Computed values

Q: What does rev-vdW-DF2 give for solid Cr(C13H19)2 (C13H19 has SMILES C=C(C)[CH-]C1=CCC2CC1C2(C)C) (molecular crystal, space group P212121, 8 formula units per primitive cell)?
A: The mean Cr–C bond distance is 2.188 Å, the shortest intermolecular H···H distance is 1.94 Å, the minimum intermolecular C–H distance is 2.66 Å and the shortest intermolecular C···C distance is 3.38 Å.